First-principles data

According to r2SCAN+rVV10, a gain peak (mostly the symmetric C-H stretch of CH3 bonded to N) in the infrared difference spectrum (after less before, reacting groups only, field normal to the surface, 20 cm-1 line width) of the step O-Mo(NMe2)3* → O-MoH(NMe2)2* + MeN=CH2 (earlier: Mo(NMe2)4 binds at O-H and loses NMe2 as HNMe2) on Q³ α-cristobalite SiO2(101) surface (4.9 SiOH nm⁻²) (in-plane cell area of 1.6 nm²) (remark: such values missed their lab check in r2SCAN+rVV10; the product may have lower forms) has a harmonic vibrational wavenumber ν̃ of 2982 1/cm.